Computed values

Br1 Hg2 P1 (No. 160), ultrathin sheet, 3-layer by PBE+D3(BJ) -> avg. NN distance rNN 2.579 angstrom, thickness d from the bottommost to the topmost atom 18.73 angstrom, mean interlayer d-spacing 7.336 angstrom
TiWSi4 (F222), (110) surface, 8.1 Å film by GGA-PBEsol -> avg. NN distance rNN 2.478 angstrom, slab thickness between the outermost nuclei 7.306 angstrom, smallest interatomic separation 2.430 angstrom
Hf1 Nb2 O6 (001) surface (No. 136), d_slab = 9.0 Å by GGA-PBEsol -> avg. NN distance rNN 1.972 angstrom, slab thickness between the outermost nuclei 7.593 angstrom, smallest interatomic separation 1.913 angstrom
collapsed tetragonal CaFe2As2 (100) surface, d_slab = 7.9 Å by GGA-PBEsol (remark: doubtful) -> avg. NN distance rNN 2.415 angstrom, slab thickness between the outermost nuclei 6.198 angstrom, smallest interatomic separation 2.237 angstrom
hexagonal MoP (11-20) surface, d_slab = 4.8 Å by GGA-PBEsol -> avg. NN distance rNN 2.398 angstrom, slab thickness between the outermost nuclei 3.678 angstrom, smallest interatomic separation 2.338 angstrom
B2 Sc1 V1 (010) surface (No. 11), d_slab = 7.6 Å by GGA-PBEsol -> avg. NN distance rNN 2.000 angstrom, slab thickness between the outermost nuclei 6.733 angstrom, smallest interatomic separation 1.689 angstrom
Ge2P2Te (P-3m1), sheet, 1 layer by PBE+D3(BJ) -> avg. NN distance rNN 2.427 angstrom, thickness d from the bottommost to the topmost atom 7.710 angstrom, lattice constant a 3.604 angstrom
S2 Se1 Te5 Ti4, ultrathin sheet by LDA -> avg. NN distance rNN 2.533 angstrom, thickness d from the bottommost to the topmost atom 3.701 angstrom, unit-cell edge length b 12.10 angstrom, Se–neighbour distance averaged over the 3 closest atoms 2.492 angstrom, Te–neighbour distance averaged over the 3 closest atoms 2.734 angstrom
Cu1 S2 Sc1 (11-20) surface (No. 156), d_slab = 9.4 Å by GGA-PBE -> avg. NN distance rNN 2.330 angstrom, slab thickness between the outermost nuclei 7.767 angstrom, smallest interatomic separation 2.229 angstrom
As2 Ba1 Co1 Fe1 (100) surface (No. 119), d_slab = 3.9 Å by GGA-PBEsol (remark: doubtful) -> avg. NN distance rNN 2.473 angstrom, slab thickness between the outermost nuclei 3.232 angstrom, smallest interatomic separation 2.255 angstrom
ordered TiGe0.5Si1.5 (001) surface (No. 13), d_slab = 8.6 Å by GGA-PBEsol -> avg. NN distance rNN 2.519 angstrom, slab thickness between the outermost nuclei 6.728 angstrom, smallest interatomic separation 2.437 angstrom
rock-salt ScN (001) surface (No. 225), d_slab = 9.0 Å by GGA-PBE -> avg. NN distance rNN 2.194 angstrom, slab thickness between the outermost nuclei 6.677 angstrom, smallest interatomic separation 2.183 angstrom
Co1 Ni1 Pt2 Si2 (11-20) surface (No. 160), d_slab = 3.8 Å by GGA-PBEsol -> avg. NN distance rNN 2.258 angstrom, slab thickness between the outermost nuclei 2.496 angstrom, smallest interatomic separation 2.191 angstrom
orthorhombic tridymite (SiO2) (No. 20), (110) surface, d_slab = 13.1 Å by GGA-PBEsol -> avg. NN distance rNN 1.605 angstrom, slab thickness between the outermost nuclei 10.79 angstrom, smallest interatomic separation 1.544 angstrom
Fe3 Mn1 (010) surface (No. 65), d_slab = 3.9 Å by GGA-PBEsol (remark: doubtful) -> avg. NN distance rNN 2.338 angstrom, slab thickness between the outermost nuclei 1.992 angstrom, smallest interatomic separation 2.152 angstrom
brookite TiO2 (010) surface (No. 61), d_slab = 13.9 Å by GGA-PBE -> avg. NN distance rNN 1.878 angstrom, slab thickness between the outermost nuclei 13.50 angstrom, smallest interatomic separation 1.792 angstrom